Sn2InNi4Sb (space group Pmm2, No. 25) by DFT (r2SCAN) → electronic density of states near the Fermi level (within about 0.2 eV) 0.511 states/eV per atom
PtCo2FeN (space group P4/mmm, No. 123), at 9 GPa by DFT (r2SCAN) → electronic density of states near the Fermi level (within about 0.2 eV) 0.514 states/eV per atom, near-E_F spin polarization -66.74 %, max. atomic spin moment m_s 2.897 Bohr magnetons